[r2SCAN on HSE06 geometries] 4H-SiC, Si-Cl pair (SiC–ClC), 4H polytype, charge +2, spin 1/2, on the hexagonal site of C and the quasi-cubic site of C, about Cs symmetry, nucleus: C with 4 Si at 1.87 to 1.89 Å, 4.38 Å from the atom with the most spin (remark: in a test radical the isotropic part was over 25% off the all-electron value): ¹³C isotropic hyperfine parameter a_iso = 24.5 MHz, dipolar part of the ¹³C hyperfine interaction, (A∥ − A_iso)/2 = 1.60 MHz